Calculated properties

We ran r²SCAN+rVV10 on GaN, layered hexagonal, buckling suppressed by constraint, cation-site dopants Mg (8.33%) and Ta (4.17%) (cell and ions relaxed to zero stress, single Ga42Mg4Ta2N48 SQS cell) and found that its effective coordination number (ECN) of N is 3.7 and its mean bond length around N is 1.959 Å.

We ran r²SCAN+rVV10 on AlN, layered hexagonal, buckling suppressed by constraint, cation-site dopants In (12.5%) and La (12.5%) (cell and ions relaxed to zero stress, single Al36In6La6N48 SQS cell) and found that its effective coordination number (ECN) of N is 3.5 and its mean bond length around N is 1.959 Å.